Simulation summary

| Crystal | System | Functional | Remark | Initial-state chemical shift of the O 1s binding energy from its mean in the defect-free film [eV] | Initial-state contribution to the O 1s binding energy shift, referenced to the same atom with no defect present [eV] |
|---|---|---|---|---|---|
| a-InZnO (In:Zn = 1:1) | O atom (bonded to 3 In and 1 Zn; to 2 In and 1 Zn without the defect; 3.62 Å from the defect) at interstitial H (charge -1; as a hydroxyl; nearest metals In at 2.6 Å, In at 2.6 Å, Zn at 2.7 Å, In at 2.7 Å and Zn at 2.7 Å) | r²SCAN | not checked against measurements; a learned potential made the glass; the structure isn't a minimum in HSE06; it may ionize in a larger cell; metals trap two of the electrons, and in HSE06 such forms are almost never as stable as charge +1; includes a lasting rearrangement of the glass; without the cell's charged background, about 0.2 eV higher per unit of positive charge; with the core hole its sign may differ | -0.27 | -0.09 |
| amorphous In-Ga-Zn oxide (In:Ga:Zn = 2:1:1) | O atom (of a hydroxyl; neighbours Ga at 1.84 Å (which has 4 O), In at 2.12 Å (5 O); H at 1.018 Å; 1.02 Å from the defect) at interstitial H (charge -1; as a hydroxyl; nearest metals Ga at 2.4 Å, Zn at 2.5 Å, In at 2.6 Å, Zn at 2.7 Å and Ga at 3.1 Å) | r²SCAN | not checked against measurements; a learned potential made the glass; metals trap two of the electrons, and in HSE06 such forms are almost never as stable as charge +1; includes a lasting rearrangement of the glass; without the cell's charged background, about 0.2 eV higher per unit of positive charge; with the core hole its sign may differ | 0.35 | 0.29 |
| a-InGaZnO4 (low density, 4.75 g/cc) | O atom (bonded to 3 In and 1 Zn; 3.09 Å from the defect) at an O vacancy holding two H (charge 0; as two H on metals; the missing O was bonded to 1 In, 1 Ga and 1 Zn; nearest metals Ga at 2.0 Å, Zn at 2.2 Å, In at 2.2 Å, Ga at 3.0 Å and Zn at 3.7 Å) | r²SCAN | not checked against measurements; a learned potential made the glass; with the core hole its sign may differ | -0.02 | -0.01 |
| amorphous In-Ga-Zn oxide (In:Ga:Zn = 1:1:2) | O atom (bonded to 1 In, 1 Ga and 1 Zn; 2.63 Å from the defect) at interstitial H (charge -1; as H on metal; nearest metals Zn at 1.7 Å, Ga at 1.7 Å, Zn at 2.9 Å, Zn at 3.0 Å and In at 3.3 Å) | r²SCAN | not checked against measurements; a learned potential made the glass; usually not the lowest form at this charge; includes a lasting rearrangement of the glass; without the cell's charged background, about 0.2 eV higher per unit of positive charge; with the core hole its sign may differ | -0.75 | -0.49 |